Task: estimate the rev-vdW-DF2 result for the band of the Mo-Cl stretch of Cl bonded to Mo (mixed with the Hf-O stretch of O bonded to Hf and Mo; one mode per cell) at the reacting site before the step O-H* + O-MoO2Cl* → (O)2MoO2* + HCl (earlier: MoO2Cl2 binds at O-H and loses Cl as HCl) on hydroxylated monoclinic HfO2(-111), with 2.3 terminal OH and 2.3 bridging OH per nm² (1.3 nm² cell) (remark: other bonds also changed, which the equation doesn't show).
Answer: mean bond distance of the stretching bonds 2.274 angstrom

Q: What does PBEsol give for the band of the Si-H stretch of SiH bonded to three Mo (one mode per cell) at the reacting site after the step SiH3(NiPr2) → SiH3* + NiPr2* on clean Mo(110) (1.1 nm² supercell) (remark: the product may have lower forms)?
A: The mean bond distance of the stretching bonds is 1.504 angstrom.

Q: What does PBEsol give for the band of the symmetric C-H stretch of CH3 bonded to C (3 modes per cell) at the reacting site after the step O-HfCl3* + tBuOH → O-HfCl2(OtBu)* + HCl (earlier: HfCl4 binds at O-H and loses Cl as HCl) on (101) surface of α-cristobalite SiO2 with 4.9 Q³ silanols/nm² (1.6 nm² supercell) (remark: the product may have lower forms)?
A: The mean bond distance of the stretching bonds is 1.104 angstrom.

Q: What does r2SCAN+rVV10 give for the band of the antisymmetric N-C stretch of CH3 bonded to N (the higher in wavenumber of 2 such; 2 modes per cell) at the reacting site after the step N-H* + Hf(NMe2)4 → N-Hf(NMe2)3* + HNMe2 on AlN(10-10) with 1 ML NH2 atop surface Al and 1 ML H atop surface N (one per site) (0.9 nm² supercell) (remark: the product may have lower forms)?
A: The mean bond distance of the stretching bonds is 1.446 angstrom.

Q: What does HSE06-D3(BJ) give for the band of the antisymmetric N-H stretch of hydrogen-bonded NH2 bonded to Si (2 modes per cell) at the reacting site before the step N-H* + SiMe3(NMe2) → N-SiMe3* + HNMe2 on (10-10) face of beta-Si3N4 carrying 4.5 NH2 sites and 4.5 NH sites per nm² (1.3 nm² supercell)?
A: The mean bond distance of the stretching bonds is 1.013 angstrom.

Q: What does r2SCAN+rVV10 give for the band of the antisymmetric C-H stretch of CH3 bonded to Al (2 modes per cell) at the reacting site after the step AlMe3 → AlMe2* + Me* on clean Ru(0001) (1.0 nm² supercell) (remark: the product may have lower forms)?
A: The mean bond distance of the stretching bonds is 1.095 angstrom and the bond-parallel Cartesian force constant k∥ between the two bonded atoms is 30.0 eV/Å².

Task: estimate the r2SCAN+rVV10 result for the band of the O-H stretch of weakly hydrogen-bonded OH bonded to two Al (the higher in wavenumber of 2 such; one mode per cell) at the reacting site after the step O-SiMe3* + Al2Me6 → O-Al2Me5* + SiMe4 (earlier: SiMe3(NMe2) binds at O-H and loses NMe2 as HNMe2) on hydroxylated α-Al2O3(0001) with a bridging OH density of 15.3 nm⁻² (1.4 nm² supercell) (remark: the product may have lower forms).
Answer: mean bond distance of the stretching bonds 0.957 angstrom, bond-parallel Cartesian force constant k∥ between the two bonded atoms 50.6 eV/Å² and H-bond contact distance between H and C 2.27 angstrom

Q: What does PBEsol give for the band of the O-H stretch of weakly hydrogen-bonded OH bonded to Hf and two La (one mode per cell) at the reacting site before the step O-HfCl3* + H2O → O-HfCl2(OH)* + HCl (earlier: HfCl4 binds at O-H and loses Cl as HCl) on hydroxylated (0001) face of La2O3 in the hexagonal phase with an areal density of 10.0 OH per nm² (1.2 nm² supercell) (remark: one of several forms of this termination)?
A: The mean bond distance of the stretching bonds is 0.982 angstrom.